Simulation summary

crystal, space group, case, method, remark, result, experiment
SnWO5, #6, "+3% shear, axes [001] and [010]", PET-OMAD-S+D3(BJ) (machine-learned potential), -, shear stress 1.315 GPa, -
Ni3Fe, #139, -, DFT-PBEsol, -, density of states within about 0.2 eV of the Fermi level 0.989 states/eV per atom; mean Fermi velocity 2.420 10⁵ m/s; spin polarisation near the Fermi level -67.18 %; largest spin moment on one atom 2.741 μB; energy relative to the R-3m structure -59.13 meV/atom, Ni3Fe (phase not stated): ordered moment 2.91 μB (for Fe)
t-ZrO2, -, +1.2% [110] uniaxial strain, rigid-ion Morse (force field), doubtful, "energy relative to the unstrained cell 3.094 meV/atom; uniaxial stress, positive in tension 7.476 GPa", -
PtAu, #221, -, DFT (LDA), -, density 20.78 g/cm³; mean distance to the nearest neighbour 2.730 Å; lattice constant a 3.153 Å; shortest distance from Au to another atom 2.730 Å, -
WMoRu2Co4, #38, under biaxial strain of +3% in the (001) plane, DFT-PBEsol, -, volume 12.5 Å³ per atom, -
InGaZnO4, R3m, -, AM05, -, volume 11.9 Å³ per atom, -
SiC, #44, under biaxial strain of -3% in the (001) plane, DFT-PBE, -, lattice constant a 3.016 Å; lattice constant b 14.88 Å; lattice constant c 4.695 Å; density 3.160 g/cm³; mean distance to the nearest neighbour 1.749 Å; shortest distance from C to its first shell of neighbours 1.589 Å, "unstrained SiC (α (6H), P63mc): density 3.2 g/cm³"
Cu3PS4, #6, under biaxial strain of -1.6% in the (001) plane, DFT (LDA), -, "density of states within about 0.2 eV of the Fermi level 0.349 states/eV per atom; energy relative to the unstrained cell 5.176 meV/atom; mean in-plane stress, positive in tension -3.133 GPa", -